ErLuNi2I (space group P6_3mc, No. 186); DFT-r2SCAN (remark: 4f moments left out); magnetic moment per atom: 0.03 μB/atom
CuBeGaCl6 (space group Cc, No. 9); DFT-r2SCAN; magnetic moment per atom: 0.00 μB/atom
calcium hexafluoroplatinate(IV) (space group R-3, No. 148); DFT-r2SCAN; magnetic moment per atom: 0.00 μB/atom
Gd3Y2Pt2Pb (space group I-42m, No. 121); DFT-r2SCAN (remark: the magnetic order is undecided); magnetic moment per atom: 2.98 μB/atom
thallium(I) metaphosphate (space group P2_1/c, No. 14); DFT-r2SCAN; magnetic moment per atom: 0.00 μB/atom
spinel CuZr2S4; DFT-r2SCAN; magnetic moment per atom: 0.00 μB/atom
AlSb (space group F-43m); r2SCAN+rVV10; magnetic moment per atom: 0.00 μB/atom
Rb2ThF6 (space group P-62m, No. 189); DFT-r2SCAN; magnetic moment per atom: 0.00 μB/atom
Sr2TeCl2 (space group P-3m1, No. 164); r2SCAN+rVV10; magnetic moment per atom: 0.00 μB/atom
tetragonal tungstia (space group P4/ncc, No. 130); DFT-r2SCAN; magnetic moment per atom: 0.00 μB/atom
chalcopyrite silver aluminium diselenide; r2SCAN+rVV10; magnetic moment per atom: 0.00 μB/atom
Cs2Mg2(SO4)3 (space group P3, No. 143); DFT-r2SCAN; magnetic moment per atom: 0.00 μB/atom
Ag2ZrCl6 (space group P-31m, No. 162); DFT-PBEsol; magnetic moment per atom: 0.00 μB/atom
Sm3Y2Pd2Sb (space group Fmm2); DFT-r2SCAN (remark: 4f moments left out); magnetic moment per atom: 0.00 μB/atom
ZnAl3 (space group Pm-3m, No. 221); DFT-r2SCAN; magnetic moment per atom: 0.00 μB/atom
Y3Nb2Si3 (space group P6_3/mcm, No. 193); DFT-r2SCAN (remark: the magnetic order is undecided); magnetic moment per atom: 0.04 μB/atom
TiSnSb (space group Pnma); DFT-PBEsol; magnetic moment per atom: 0.00 μB/atom
Cr2BeB2 (space group P4/mbm); DFT-PBE; magnetic moment per atom: 0.31 μB/atom
Rb2Zn3O4 (space group Ibam, No. 72); r2SCAN+rVV10; magnetic moment per atom: 0.00 μB/atom
Sn4As3 (space group R-3m, No. 166); r2SCAN+rVV10; magnetic moment per atom: 0.00 μB/atom
YRh2Si2 (space group I4/mmm, No. 139); DFT-r2SCAN; magnetic moment per atom: 0.00 μB/atom
LaGdBr6 (space group R3); r2SCAN+rVV10 (remark: the magnetic order is undecided); magnetic moment per atom: 0.88 μB/atom
La2CeO5 (space group R-3m, No. 166); DFT-r2SCAN; magnetic moment per atom: 0.00 μB/atom
ThAl3 (space group P63/mmc); DFT-r2SCAN; magnetic moment per atom: 0.00 μB/atom
BaTh2RhIr2 (space group Cmcm, No. 63); DFT-PBE; magnetic moment per atom: 0.00 μB/atom
pyrochroite manganese dihydroxide; r2SCAN+rVV10; magnetic moment per atom: 0.00 μB/atom
B20 PtAl; DFT-r2SCAN; magnetic moment per atom: 0.00 μB/atom
In2CrGeO8 (space group Amm2, No. 38); DFT-PBE; magnetic moment per atom: 0.00 μB/atom
Hg2GeO4 (space group Ccce); r2SCAN+rVV10; magnetic moment per atom: 0.00 μB/atom
LuFeB4 (space group Pbam, No. 55); DFT-r2SCAN (remark: the magnetic order is undecided); magnetic moment per atom: 0.00 μB/atom
LiSiBO4 (space group I-4, No. 82); DFT-r2SCAN; magnetic moment per atom: 0.00 μB/atom
rock-salt lanthanum monoselenide (space group Fm-3m, No. 225); DFT-r2SCAN; magnetic moment per atom: 0.00 μB/atom